Task: estimate the HSE12 result for ordered In<sub>0.25</sub>Ga<sub>0.25</sub>Al<sub>0.5</sub>P (1 0 0) (I-42m, #121) (13.9 Å thin film).
Answer: calculated band gap E<sub>g</sub> 2.2 eV

Q: What does HSE12 give for a film, in (001) orientation, of AgBS<sub>2</sub> (thickness ≈ 9 Å, indices referred to the ordered cell, Te substituted for the outermost S)?
A: The calculated band gap E<sub>g</sub> is 2.6 eV.

Task: estimate the HSE12 result for Fe<sub>3</sub>Ga<sub>2</sub> (10-11) (R-3m, #166) (6.7 Å thin film).
Answer: calculated band gap E<sub>g</sub> 0.0 eV

Q: What does hybrid DFT (HSE06) give for a film, in (101) orientation, of Mg<sub>2</sub>PdSn<sub>2</sub> (thickness ≈ 9 Å, indices referred to the ordered cell, Zn substituted for the outermost Mg)?
A: The calculated band gap E<sub>g</sub> is 0.0 eV.

Experimentally, CuInSe1.5S0.5 (alloy, I-42d) has a band gap of 1.0 eV (film, spray pyrolysis).
Q: What does DFT (r2SCAN) give for ordered CuInSe<sub>1.5</sub>S<sub>0.5</sub> (C2, #5)?
A: The calculated band gap E<sub>g</sub> is 0.1 eV.

Q: What does HSE06+D3(BJ) give for ordered Bi<sub>2</sub>S<sub>0.5</sub>Se<sub>0.5</sub>Te<sub>2</sub> (Cm, #8)?
A: The calculated band gap E<sub>g</sub> is 1.1 eV.

Task: estimate the DFT-LDA result for MgCd<sub>2</sub>O<sub>3</sub> (0 1 0) (Cc, #9) (10.4 Å thin film).
Answer: calculated band gap E<sub>g</sub> 1.0 eV

Task: estimate the DFT (PBEsol) result for CaC<sub>4</sub>O<sub>4</sub> (1 1 0) (I4<sub>1</sub>/amd, #141) (9.7 Å thin film).
Answer: calculated band gap E<sub>g</sub> 3.2 eV